Q: What does r2SCAN+rVV10 give for the CH4 adsorption complex on an amorphous SiO2 surface carrying Si-CH3 groups (4.1 groups/nm²) (molecular adsorption, coverage 0.69 nm⁻²) (remark: not checked against measurements; one small patch, and a learned potential made the glass)?
A: The adsorption energy, negative when adsorption is favourable is -0.20 eV.